Task: estimate the r2SCAN+rVV10 result for InHCl (I4/mmm).
Answer: cell volume per atom 24.4 Å3/atom

Q: What does DFT-r2SCAN give for K3ScNb2O8 (P-3m1)?
A: The cell volume per atom is 16.3 Å3/atom.

Task: estimate the DFT-r2SCAN result for ZrTi<sub>2</sub>InB (P4/mmm).
Answer: cell volume per atom 17.6 Å3/atom

Task: estimate the r2SCAN+rVV10 result for Tl<sub>2</sub>LaP<sub>2</sub>S<sub>7</sub> (C2/m).
Answer: cell volume per atom 25.1 Å3/atom